[HSE] beta-Si3N4 (space group P63/m, no. 176), Al on the Si site adjacent to a vacancy on the N sublattice, charge -1, spin 1/2, on the N site with 3 Si at a mean 1.73 Å, about Cs symmetry, nucleus: N with 3 Si at 1.72 to 1.75 Å, 4.55 Å from the atom with the most spin: isotropic ¹⁴N hyperfine coupling a = 30.2 MHz, axial ¹⁴N hyperfine coupling b (A∥ = a + 2b) = 4.21 MHz, quadrupole coupling eQVzz/h of ¹⁴N = -2.15 MHz, field-gradient asymmetry η = 0.21, net spin on the atom (in its Voronoi cell) = 0.085 electrons, net s spin on the atom (in its PAW sphere) = 0.010 electrons
[r2SCAN on HSE06 geometries] wurtzite AlN (space group P63mc, no. 186), aluminum–nitrogen divacancy, charge -1, spin 1/2, about Cs symmetry, nucleus: N with 4 Al at 1.84 to 1.93 Å, 3.13 Å from the atom with the most spin, mean of 2 alike (remark: in a test radical the isotropic part was over 25% off the all-electron value): isotropic ¹⁴N hyperfine coupling a = 7.12 MHz, axial ¹⁴N hyperfine coupling b (A∥ = a + 2b) = 1.70 MHz
[HSE] cubic BN, vacancy on the B sublattice, charge -1, spin 1, about Cs symmetry, nucleus: N with 3 B at 1.51 to 1.52 Å, with the most spin, mean of 2 alike: isotropic ¹⁴N hyperfine coupling a = 27.3 MHz, axial ¹⁴N hyperfine coupling b (A∥ = a + 2b) = 16.4 MHz, quadrupole coupling eQVzz/h of ¹⁴N = 2.19 MHz, field-gradient asymmetry η = 0.02, net spin on the atom (in its Voronoi cell) = 0.616 electrons, net s spin on the atom (in its PAW sphere) = 0.027 electrons
[PBEsol on HSE06 geometries] sinoite (Si2N2O), Cu on the Si site, charge +1, spin 2, about C1 symmetry, nucleus: N with 2 Si at 1.76 Å and 1 Cu at 1.85 Å, 1.85 Å from the atom with the most spin: isotropic ¹⁴N hyperfine coupling a = 9.29 MHz, axial ¹⁴N hyperfine coupling b (A∥ = a + 2b) = 4.13 MHz, quadrupole coupling eQVzz/h of ¹⁴N = 1.15 MHz, net spin on the atom (in its Voronoi cell) = 0.659 electrons
[DD-PBE0 on HSE06 geometries] wurtzite GaN (space group P63mc, no. 186), F at an interstitial site, charge 0, spin 1/2, about Cs symmetry, nucleus: N with 4 Ga at 1.93 to 1.97 Å, 2.72 Å from the atom with the most spin (remark: this charge is never the stable one): isotropic ¹⁴N hyperfine coupling a = 14.3 MHz, axial ¹⁴N hyperfine coupling b (A∥ = a + 2b) = 4.48 MHz, quadrupole coupling eQVzz/h of ¹⁴N = 0.24 MHz, net spin on the atom (in its Voronoi cell) = 0.082 electrons